{"formula": "Pb3S4Sn", "sg": "R3m, #160", "xc": "r2SCAN meta-GGA", "computed least direct gap [eV]": 0.12}
{"formula": "GeInLiTe4", "sg": "I-4, #82", "xc": "an optimally tuned hybrid with spin-orbit coupling", "computed band gap [eV]": 1.71}